DFT results

At the strained cells' stresses (r2SCAN+rVV10) level, Cd3 Mg1 Te4 (Amm2, no. 38) shows an AMSET input longitudinal modulus of 59 GPa.

According to r2SCAN+rVV10, In2 Te6 Zn3 (C2, no. 5) has a mass density of 5.71 g/cm³, a formation energy with respect to competing phases of 14 meV atom⁻¹ and a cohesion energy of 2.79 eV per atom.